Relaxed structures from a DFT study of P at the coincidence interface of Mo(110) with N-terminated wurtzite AlN(000-1)

They can include metastable forms and reference structures, such as a clean host or a free molecule. Learned potentials proposed many of the starting structures, and made any amorphous part.

A slab (Al40Mo71N40P, net moment 6.3 μB), relaxed in r2SCAN with the first 32 atoms held:
152
Lattice="-2.7286 7.7175 0 -10.9142 0 0 0 0 34.56" pbc="T T F"
N -8.164 2.907 13.831
N -2.707 2.907 13.831
N -10.884 4.419 13.782
N -5.427 4.419 13.782
N -8.126 5.993 13.817
N -2.669 5.993 13.817
N -10.852 7.528 13.809
N -5.396 7.528 13.809
N -10.875 1.337 13.861
N -5.418 1.337 13.861
Al -9.093 4.477 14.441
Al -3.636 4.477 14.441
Al -11.752 5.965 14.443
Al -6.295 5.965 14.443
Al -9.059 1.349 14.467
Al -3.602 1.349 14.467
Al -11.819 2.879 14.457
Al -6.362 2.879 14.457
Al -9.062 7.506 14.5
Al -3.604 7.506 14.5
Mo -10.664 1.088 16.959
Mo -5.207 1.088 16.959
Mo -9.786 6.134 17.048
Mo -4.329 6.134 17.048
Mo -7.94 1.014 17.072
Mo -2.483 1.014 17.072
Mo -8.805 3.602 17.067
Mo -3.348 3.602 17.067
Mo -11.526 3.683 17.09
Mo -6.069 3.683 17.09
Mo -12.526 6.201 17.091
Mo -7.07 6.201 17.091
N -11.808 2.897 6.503
N -6.351 2.897 6.502
N -9.079 7.529 6.499
N -3.622 7.529 6.5
N -9.082 1.354 6.619
N -3.625 1.354 6.618
N -9.077 4.442 6.627
N -3.62 4.442 6.627
N -11.804 5.981 6.627
N -6.347 5.981 6.627
Al -10.946 1.354 6.898
Al -5.489 1.354 6.897
Al -8.088 2.897 6.955
Al -2.631 2.897 6.956
Al -10.914 4.377 6.963
Al -5.457 4.376 6.963
Al -8.185 6.047 6.955
Al -2.728 6.047 6.955
Al -10.816 7.528 6.953
Al -5.359 7.529 6.953
N -10.86 1.353 8.888
N -5.403 1.353 8.887
N -8.158 2.894 8.901
N -2.701 2.894 8.901
N -10.864 4.452 8.907
N -5.407 4.452 8.907
N -8.134 5.968 8.897
N -2.677 5.968 8.897
N -10.886 7.532 8.899
N -5.429 7.532 8.899
Al -9.081 1.354 9.442
Al -3.624 1.354 9.442
Al -11.793 2.887 9.399
Al -6.336 2.887 9.399
Al -9.064 4.439 9.443
Al -3.607 4.439 9.443
Al -11.794 5.987 9.441
Al -6.336 5.987 9.441
Al -9.06 7.532 9.393
Al -3.603 7.532 9.393
N -11.809 2.884 11.345
N -6.352 2.884 11.345
N -9.069 7.527 11.333
N -3.612 7.527 11.333
N -9.077 1.354 11.369
N -3.62 1.354 11.369
N -9.072 4.445 11.358
N -3.615 4.445 11.358
N -11.799 5.987 11.354
N -6.342 5.987 11.354
Al -10.883 1.344 11.901
Al -5.426 1.344 11.902
Al -8.156 2.901 11.903
Al -2.699 2.901 11.903
Al -10.886 4.431 11.881
Al -5.429 4.43 11.88
Al -8.147 5.993 11.896
Al -2.69 5.993 11.896
Al -10.867 7.529 11.895
Al -5.41 7.529 11.895
Mo -9.752 2.328 19.233
Mo -7.008 2.323 19.227
Mo -4.295 2.328 19.232
Mo -1.546 2.327 19.226
Mo -7.939 4.904 19.243
Mo -2.483 4.906 19.247
Mo -11.586 7.486 19.215
Mo -8.841 7.492 19.233
Mo -6.125 7.487 19.216
Mo -3.384 7.493 19.229
Mo -10.649 4.919 19.254
Mo -5.196 4.918 19.255
Mo -10.659 1.049 21.465
Mo -5.203 1.048 21.459
Mo -2.473 1.049 21.46
Mo -7.927 1.052 21.466
Mo -11.573 3.622 21.471
Mo -8.838 3.617 21.468
Mo -6.112 3.624 21.466
Mo -3.379 3.618 21.462
Mo -12.479 6.202 21.464
Mo -9.756 6.195 21.459
Mo -7.029 6.198 21.47
Mo -4.293 6.198 21.466
Mo -9.749 2.337 23.7
Mo -7.027 2.332 23.691
Mo -4.292 2.337 23.68
Mo -1.559 2.337 23.69
Mo -10.659 4.91 23.702
Mo -7.929 4.909 23.711
Mo -5.204 4.91 23.69
Mo -2.474 4.911 23.697
Mo -11.572 7.478 23.699
Mo -8.844 7.482 23.697
Mo -6.112 7.478 23.687
Mo -3.389 7.485 23.709
Mo -5.201 1.044 25.902
Mo -2.494 1.062 25.933
Mo -11.565 3.619 25.949
Mo -6.093 3.61 25.932
Mo -3.387 3.626 25.903
Mo -12.484 6.188 25.949
Mo -9.747 6.201 25.95
Mo -7.014 6.194 25.942
Mo -4.303 6.194 25.943
Mo -10.66 1.053 25.952
Mo -7.938 1.054 25.951
Mo -8.843 3.617 25.952
P -4.294 2.337 28.023
Mo -1.611 2.319 28.02
Mo -6.978 2.35 28.019
Mo -5.187 4.882 28.026
Mo -6.129 7.507 28.027
Mo -9.751 2.337 28.077
Mo -10.64 4.915 28.073
Mo -7.938 4.91 28.053
Mo -2.487 4.918 28.065
Mo -11.591 7.471 28.073
Mo -8.83 7.47 28.064
Mo -3.379 7.479 28.053
